DFT results

With DFT (r2SCAN), we obtain for Al2F2K2O3 in C2/m a volume of 15.5 Å^3/atom.